| crystal | system | method | sheet distortion energy (E_dist) [eV] |
|---|---|---|---|
| individual Al atom on a free-standing 1H-MoTe2 monolayer in which O occupies one Te site of the upper Te plane | at the transition state for crossing the sheet | r2SCAN+rVV10 | 2.66 |
| one Zn atom on a free-standing pristine PtSe2 monolayer with the octahedral 1T structure | at the transition state for crossing the sheet | r2SCAN+rVV10 | 3.44 |
| lone copper (Cu) atom on free-standing pristine monolayer h-BN, lattice stretched 6% in both in-plane directions | at the transition state for crossing the sheet | r2SCAN+rVV10 | 6.46 |
| one Na atom on free-standing monolayer 1H-WSe2 with one Se vacancy in the upper face | at the transition state for passing through | r2SCAN+rVV10 | 5.42 |